Simulation summary

Q: What does r2SCAN with a full core hole give for an O atom (neighbours Ga at 1.98 Å (which has 5 O), Zn at 2.02 Å (6 O), In at 2.22 Å (5 O), In at 2.30 Å (6 O)) in amorphous In-Ga-Zn oxide (In:Ga:Zn = 2:1:3) (defect-free, quenched sample 3, 1 eV broadening, energy scale calibrated to ZnO's measured peak) (remark: not checked against measurements; a learned potential made the glass)?
A: The oxygen K-edge photoabsorption cross section at peak 1 of 3 is 0.87 Mb, the absolute height of the 2nd of 3 peaks in the oxygen K-edge absorption spectrum is 1.01 Mb and the maximum cross-section of the 3rd of 3 peaks in the O K-edge absorption spectrum is 0.73 Mb.